derived from the RPA on formation and cohesion (on PBEsol's orbitals) predicts that magnesium nickel antimonide (MgNi2Sb) [Fm-3m] has a RPA formation energy per Mg atom of -1.04 eV. derived from the RPA on formation and cohesion (on PBEsol's orbitals) predicts that MgNiGe [Pnma] has a RPA formation energy per Mg atom of -1.11 eV. derived from the RPA on formation and cohesion (on PBEsol's orbitals) gives magnesium cobalt nickel silicide (Mg4CoNi3Si4) [Pm] a RPA formation energy per Mg atom of -1.08 eV.